r²SCAN+rVV10 with HSE06 band edges run on BN/WTeSe vdW heterojunction (remark: this method failed a lab check: barrier for holes) finished: valence band step from the top layer to the bottom layer = 1.32 eV
r²SCAN+rVV10 with HSE06 band edges run on W₀.₅Mo₀.₅Te₂/WSe₂ vdW heterojunction (remark: this method failed a lab check: barrier for holes) finished: valence band step from the top layer to the bottom layer = -0.284 eV
r²SCAN+rVV10 with HSE06 band edges run on Sb₂Te₃/BiOBr vdW heterojunction (remark: this method failed a lab check: barrier for holes) finished: valence band step from the top layer to the bottom layer = -2.76 eV
r²SCAN+rVV10 with HSE06 band edges run on HfSe₂/HfS₂ vdW heterojunction (remark: this method failed a lab check: barrier for holes) finished: valence band step from the top layer to the bottom layer = -0.997 eV